- Zn single atom + 2 V_Se (adjacent, both top layer) in free-standing 1H-WSe$_2$ monolayer, at its most stable site: r2SCAN+rVV10 height above the sheet's mid-plane 1.69 Å, Bader charge of Zn 0.21 e, Hirshfeld moment of Zn 0.22 μB, net spin moment 2 μB, shortest Zn-W distance 2.60 Å
- one K atom on substrate-free monolayer 1H-WS$_2$ with a W-centred vacancy including three of its first-shell S atoms (cut from the top face), landing site for approach from below: r2SCAN+rVV10 (remark: this method missed its lab check) height above the sheet's mid-plane -3.33 Å
- Mo single atom on free-standing 1L 1T-PtSe$_2$ with one V_Pt, at its adsorption site for approach from above: r2SCAN+rVV10 (remark: this method missed its lab check) height above the sheet's mid-plane 2.47 Å
- 1H-NbS$_2$ monolayer, free-standing, with one top-side S point vacancy and one Au atom, at its adsorption site for approach from above: rev-vdW-DF2 (remark: the same calculation in r2SCAN+rVV10 missed its lab check) height above the sheet's mid-plane 1.77 Å
- single Ta atom on freestanding monolayer 1H-TaS$_2$ with an O_S substitutional defect in the upper face, activated state for permeation through the membrane: rev-vdW-DF2 height above the sheet's mid-plane 1.00 Å, Bader charge of Ta 1.72 e, Hirshfeld moment of Ta 0.00 μB, net spin moment 0 μB, shortest Ta-O distance 1.85 Å, shortest Ta-S distance 2.43 Å
- one Co atom on a free-standing GaSe monolayer missing one Se atom from its upper face, at its most stable site: r2SCAN+rVV10 height above the sheet's mid-plane 0.13 Å, Bader charge of Co -0.30 e, Hirshfeld moment of Co 0.85 μB, net spin moment 1 μB, shortest Co-Ga distance 2.29 Å
- one Cr atom on substrate-free monolayer 1H-MoS$_2$ with a Mo-centred vacancy including three of its first-shell S atoms (cut from the top face), activated state for permeation through the membrane: r2SCAN+rVV10 height above the sheet's mid-plane -0.19 Å, Bader charge of Cr 0.97 e, Hirshfeld moment of Cr 2.83 μB, net spin moment 2 μB, shortest Cr-S distance 2.25 Å, shortest Cr-Mo distance 2.95 Å
- Zn single atom + 2 V_S (adjacent, both top layer) in free-standing 1H-MoS$_2$ monolayer, at its adsorption site for approach from above: r2SCAN+rVV10 (remark: this method missed its lab check) height above the sheet's mid-plane 1.81 Å
- 1H-TaS$_2$ monolayer, free-standing, with one top-side S point vacancy and one Ga atom, at its adsorption site for approach from above: rev-vdW-DF2 (remark: the same calculation in r2SCAN+rVV10 missed its lab check) height above the sheet's mid-plane 3.28 Å
- single Ir atom on freestanding monolayer 1H-WS$_2$ with an O_S substitutional defect in the upper face, landing site for approach from below: r2SCAN+rVV10 (remark: this method missed its lab check) height above the sheet's mid-plane -2.67 Å
- 1H-WSe$_2$ monolayer, free-standing, with one top-side Se point vacancy and one Cr atom, at its adsorption site for approach from above: r2SCAN+rVV10 (remark: this method missed its lab check) height above the sheet's mid-plane 2.04 Å
- one Fe atom on a free-standing octahedral (1T) ZrS$_2$ monolayer missing one S atom from its upper face, activated state for permeation through the membrane: r2SCAN+rVV10 height above the sheet's mid-plane 0.02 Å, Bader charge of Fe 0.00 e, shortest Fe-S distance 2.44 Å, shortest Fe-Zr distance 2.50 Å, deformation energy of the sheet 0.30 eV
- one Co atom on free-standing monolayer 1H-WS2 with O in place of one S of the upper face, where it lands from below: r2SCAN+rVV10 (remark: this method missed its lab check) height above the sheet's mid-plane -2.53 Å
- one Ta atom on free-standing monolayer 1T-PtSe2 with one Se vacancy in the upper face, at the transition state for passing through: r2SCAN+rVV10 height above the sheet's mid-plane -2.03 Å, Bader charge of Ta 1.41 e, Hirshfeld moment of Ta 0.91 μB, net spin moment 3 μB, shortest Ta-Se distance 2.38 Å, shortest Ta-Pt distance 2.84 Å
- single Rh atom on freestanding monolayer 1H-MoTe$_2$ with an O_Te substitutional defect in the upper face, at its adsorption site for approach from above: r2SCAN+rVV10 (remark: this method missed its lab check) height above the sheet's mid-plane 2.02 Å
- one Na atom on free-standing monolayer h-BN with a Stone-Wales defect, where it lands from above: r2SCAN+rVV10 (remark: this method missed its lab check; the atom heals the defect) height above the sheet's mid-plane 3.62 Å